Simulation summary

B2GP-PLYP-D3(BJ)//ωB97X-D3(BJ) predicts that gas-phase dissociative electron capture by Sn(allyl) producing allyl⁻ and a free Sn atom (remark: not checked against measurements; an atom's spin-orbit lowering may be too small) has a thermodynamic energy threshold E_thr at 0 K of 1.64 eV.

CCSD(T)//ωB97X-D3(BJ) gives the electron-impact fragmentation of CoCl₂(PH₃) gas into the cation CoCl(PH₃)⁺ and the atomic anion Cl⁻ (remark: not checked against measurements) a thermodynamic energy threshold E_thr at 0 K of 7.58 eV.